{"formula": "reaction in which AlF inserts into the bond between H3Si and SiH2OH", "xc": "OrbMol (a learned potential, on PBE0 structures)", "reaction energy [kJ/mol]": -36.70, "singlet-triplet gap of the attacker [kJ/mol]": 70.23}
{"formula": "the insertion of AlF into H3Si-SiH3", "xc": "OrbMol (a learned potential, on PBE0 structures)", "reaction energy [kJ/mol]": -40.48, "singlet-triplet gap of the attacker [kJ/mol]": 70.23}
{"formula": "the insertion of GaF into H3Si-SiH3", "xc": "ωB97M-V (Psi4)", "reaction energy [kJ/mol]": 5.02, "singlet-triplet gap of the attacker [kJ/mol]": 406.72}
{"formula": "reaction in which Al(SH) inserts into the bond between H3Si and SiH3", "xc": "MP2 (PySCF, basis: jun-cc-pV(Q+d)Z)", "reaction energy [kJ/mol]": -98.15, "singlet-triplet gap of the attacker [kJ/mol]": 216.12}
{"formula": "the insertion of BCl into H3Si-SiH2OH", "xc": "OrbMol (a learned potential, on PBE0 structures)", "reaction energy [kJ/mol]": -222.19, "singlet-triplet gap of the attacker [kJ/mol]": 203.64}